First-principles data

| Compound | Case | Method | Remark | Co 2p3/2 core-level binding energy (CLBE, Fermi-level reference, aligned to one measured peak) [eV] |
|---|---|---|---|---|
| uncovered (0001) face of cobalt | surface Co atom (bonded to 9 Co, and to C and Mo of the adsorbate; level with the adsorbate-free surface's top heavy atom) beside intact adsorbed Mo(CO)6, θ = 1.19 nm⁻² | RPBE ΔSCF on r2SCAN+rVV10 geometries | its lab check passed, but had no case like this; its calibration, in a metal, may not carry over; at best metastable, as a reacted form is lower; about the mean of a spin-split line | 778.30 |
| bare CoSi2(111), ending in a Si-Co-Si trilayer | surface Co atom (bonded to 7 Si, and to Cl of the adsorbate; 0.5 Å below the adsorbate-free surface's top heavy atom) beside reacted SiMeCl3 (split into CH3Cl2Si (on Co and Si) and Cl (on Co and Si)), coverage 0.91 per nm² | RPBE ΔSCF on r2SCAN+rVV10 geometries | its lab check passed, but had no case like this; its calibration, in a metal, may not carry over; other products may be lower | 778.34 |